Simulation summary

compound	symmetry	system	theory	mean electronic relative permittivity	long-wavelength refractive index (mean over directions)
KPtO6I	P312	+1.5% biaxial strain in the (11-20) plane, other dimensions held	r2SCAN+D3(BJ)	3.785	1.945